First-principles data

MACE-MPA-0 (machine-learned potential) gives tetragonal IrPdGe (space group P4/nmm) a lowest optical phonon at the zone centre (negative if imaginary) of 35.77 cm⁻¹.
DFT (r2SCAN) predicts that the (110) surface of MgZn2O3 (space group C2221) (8.6 Å film) has an ionization energy of 6.30 eV.
hybrid DFT (HSE06) gives the (001) face of monoclinic BaAgI₃ (space group C2/m) (thickness t = 15.2 Å) a calculated smallest direct gap of 3.709 eV.
hybrid DFT (HSE06) predicts that the Ru_Ge⁰ defect in orthorhombic BaRu₂Ge₂ (space group Fddd) (30 atoms per supercell) has a density of states within about 0.4 eV of the Fermi level of 0.280 states/eV per atom.
DFT (r2SCAN) predicts that the As_Sb⁰ defect (site 3 of 5) in triclinic In₇As₂Sb₅ (space group P1) (42 atoms per supercell) has a calculated gap between filled and empty levels of 0.000 eV.
hybrid DFT (HSE06) predicts that the (110) face of tetragonal La₂ZnIn (space group P4/mmm) (thickness t = 5.3 Å) (remark: doubtful: the cells may differ in a second way, such as a distortion that only some of them made, so their differences needn't come from the stated change) has a density of states within about 0.2 eV of the Fermi level of 0.998 states/eV per atom.
DFT (r2SCAN) predicts that the Va_Sc⁰ defect in tetragonal ScTi₂Ru₃ (space group P4/mmm) (54 atoms per supercell) (remark: doubtful) has a density of states within about 0.4 eV of the Fermi level of 0.427 states/eV per atom.
DFT (r2SCAN) predicts that the C_P defect in tetragonal Zr₄CuP (space group P4/mcc) (1-in-4 replacement) has a substitution energy of 3.06 eV.
N12 gives the (0001) face of hexagonal Ca₃WN₃ (space group P6₃/m) (thickness t = 7.5 Å) a density of states within about 0.2 eV of the Fermi level of 0.428 states/eV per atom.
DFT (r2SCAN) gives the (0001) face of rhombohedral AgCu₂Al₄ (space group R3̄m) (thickness t = 15.3 Å) a calculated band gap of 0.00 eV.
hybrid DFT (HSE06) predicts that the (100) face of tetragonal SrAg₄ (space group I4/mmm) (thickness t = 6.4 Å) has a calculated band gap of 0.00 eV.
LAK gives the (112̄0) face of rhombohedral KTlO₂ (space group R3̄m) (thickness t = 8.6 Å) an ionization energy of 4.76 eV.
hybrid DFT (HSE06) predicts that the (112̄0) face of rhombohedral CdInPSe (space group R3m) (thickness t = 6.3 Å) has an electron affinity of 3.93 eV.
DFT (r2SCAN) predicts that the (100) face of orthorhombic YMoN₃ (space group Ama2) (thickness t = 11.2 Å) has a surface energy of 1.36 J/m2.
PET-MAD-S 1.6 (machine-learned potential) gives the (110) face of tetragonal ordered In₀.₅Al₀.₅P (space group I4̄2d) (thickness t = 6.0 Å) a surface energy of 0.91 J/m2.
DFT (r2SCAN) predicts that the (100) face of monoclinic SrCa₄Au₂ (space group P2₁/m) (thickness t = 7.6 Å) has a density of states within about 0.2 eV of the Fermi level of 0.727 states/eV per atom.
DFT (PBEsol) gives orthorhombic Zn₂AgF₅ (space group Cmcm) (remark: doubtful) a static dielectric constant of 8.7.
GW (G0W0@r²SCAN) gives W2S3Te (space group C2/m) a calculated smallest direct gap of 1.811 eV.
BEEF-vdW predicts that the (100) face of tetragonal U₂Ni₂Sn (space group P4/mbm) (thickness t = 6.7 Å) (remark: doubtful) has a work function of 3.65 eV.
SevenNet-0 (machine-learned potential) gives tetragonal Li₄LaSb₃O₈ (space group I4mm) a formation energy of -1.80 eV/atom.
optB88-vdW predicts that bixbyite In₂O₃ (space group Ia3̄) (remark: doubtful: it includes the strain energy of another functional's geometry) has a formation energy of -1.80 eV/atom. In the lab, it shows a formation enthalpy of -930.9 kJ/mol (298 K).
DD-r²SCANH gives the Cd_Tl defect (site 1 of 4) in monoclinic Tl₄SiS₄ (space group Cc) (1-in-16 replacement) (remark: doubtful) a calculated widest gap near the Fermi level of 1.244 eV. Experimentally, undoped Tl4SiS4 (phase not stated) has a band gap of 2.2 eV.
DFT-LDA predicts that the (110) face of tetragonal TiTaIn₂ (space group P4/mmm) (thickness t = 8.3 Å) (remark: doubtful: it includes the strain energy of another functional's geometry) has a surface energy of 1.59 J/m2.
DFT (r2SCAN) gives Ge substituting for C in rock-salt TaC (space group Fm-3m) (1 in 27) a density of states within about 0.4 eV of the Fermi level of 0.301 states/eV per atom.
hybrid DFT (HSE06) gives a film with its surfaces parallel to the (112̄0) planes of La₄N₂O (~9 Å thick, indexed on the ordered crystal's axes, outermost La replaced by Gd) a calculated band gap of 0.00 eV.
MACE-MPA-0+D3(BJ) (machine-learned potential) predicts that the (010) surface of HgZn4Te5 (space group Imm2) (10.9 Å film) has a surface energy of 0.41 J/m2.
r²SCAN+D3(BJ)-ATM+SOC predicts that a neutral La vacancy (13-fold site) in CaLa2Zn (space group P4mm) (32-atom cell, from the pure elements) (remark: doubtful: it includes the strain energy of another functional's geometry) has a formation energy of 1.77 eV.
SevenNet-0 (machine-learned potential) predicts that the Fe_Cu defect in orthorhombic Nb₄Cu₃ (space group Cmmm) (1-in-12 replacement) has a substitution energy of 0.11 eV.
PET-MAD-S 1.6 (machine-learned potential) gives the (100) surface of FrCdP (space group P4/nmm) (9.0 Å film) a surface energy of 0.36 J/m2.
DFT (PBEsol) gives hexagonal CePdSb (space group P6₃/mmc) a density of states within about 0.4 eV of the Fermi level of 2.803 states/eV per atom and a largest spin moment on one atom of 0.867 μB. Measurements on CePdSb (phase not stated) find an ordered moment of 0.9 μB (for Ce, low temperature).
DFT (r2SCAN) predicts that Sn substituting for Al in Nb4Al3 (space group Cmmm) (1 in 12) has a density of states within about 0.4 eV of the Fermi level of 0.765 states/eV per atom.
mBEEF predicts that orthorhombic V₃MoGe₈ (space group Immm) has a density of states within about 0.4 eV of the Fermi level of 0.428 states/eV per atom.